Simulation summary

When H_i migration in NbAl3 (I4/mmm, no. 139) is calculated with PBEsol on rescaled r²SCAN geometries (remark: not checked against measurements), the migration barrier for diffusion within the (001) plane (without zero-point energy) is 0.54 eV and the migration barrier for diffusion within the (001) plane (with zero-point energy from r2SCAN) is 0.55 eV. We ran RPBE on rescaled r²SCAN geometries on B_i migration in Ti (P63/mmc, no. 194) (remark: the same calculation in r2SCAN missed its lab check on diffusivities) and found that its migration barrier for diffusion within the (001) plane (without zero-point energy) is 1.22 eV and its migration barrier for diffusion within the (001) plane (with zero-point energy from r2SCAN) is 1.19 eV. When H migration by the interstitial mechanism in Ti2AlN (P63/mmc) is calculated with r²SCAN+rVV10 on rescaled r²SCAN geometries (remark: not checked against measurements), the migration barrier for diffusion within the (001) plane (without zero-point energy) is 0.41 eV and the migration barrier for diffusion within the (001) plane (with zero-point energy from r2SCAN) is 0.43 eV. When F_i migration in Ru2Al3 (I4/mmm, no. 139) is calculated with r²SCAN+rVV10 on rescaled r²SCAN geometries (remark: not checked against measurements; the barrier differs much at the rougher settings that chose the path), the migration barrier for diffusion within the (001) plane (without zero-point energy) is 0.60 eV and the migration barrier for diffusion within the (001) plane (with zero-point energy from r2SCAN) is 0.60 eV. We ran PBEsol on rescaled r²SCAN geometries on H_i migration in TiSi2 (Fddd, no. 70) (cell axes in order of increasing length a, b, c) (remark: not checked against measurements) and found that its migration barrier for diffusion within the (001) plane (without zero-point energy) is 0.44 eV and its migration barrier for diffusion within the (001) plane (with zero-point energy from r2SCAN) is 0.42 eV. When H_i migration in Ta2C (P-3m1, no. 164) is calculated with PBEsol on rescaled r²SCAN geometries (remark: not checked against measurements), the migration barrier for diffusion within the (001) plane (without zero-point energy) is 0.43 eV and the migration barrier for diffusion within the (001) plane (with zero-point energy from r2SCAN) is 0.48 eV. When P_i migration in NiSi (Pnma, no. 62) (resting state: P_Ni + kicked-out Ni) is calculated with r²SCAN+rVV10 on rescaled r²SCAN geometries (remark: not checked against measurements; reaching this path from the most stable site may cost more), the migration barrier for diffusion within the (001) plane (without zero-point energy) is 1.87 eV and the migration barrier for diffusion within the (001) plane (with zero-point energy from r2SCAN) is 1.85 eV. When Cl_i migration in TiAl3 (I4/mmm, no. 139) is calculated with DFT-r2SCAN (remark: not checked against measurements), the migration barrier for diffusion within the (001) plane (without zero-point energy) is 0.33 eV and the migration barrier for diffusion within the (001) plane (with zero-point energy) is 0.30 eV.